When the decomposition of adsorbed RhF to Rh and F adatoms on Rh(111) precovered with 15.9 × 10¹⁴ Si atoms/cm² (surface cell area 1.01 nm²) is calculated with optB88-vdW//rev-vdW-DF2 (remark: this method puts whole depositions too far uphill), the reaction energy (each species adsorbed separately) is -0.68 eV.
When the TS of the protolysis RhCl₃(g) + HCOOH(g) → Rh(HCOO)Cl₂(g) + HCl(g) (along the triplet reaction path) is calculated with ωB97X-D3(BJ), the H-Cl distance (forming bond) is 1.34 Å and the H-Cl Mayer bond order (forming bond) is 0.82.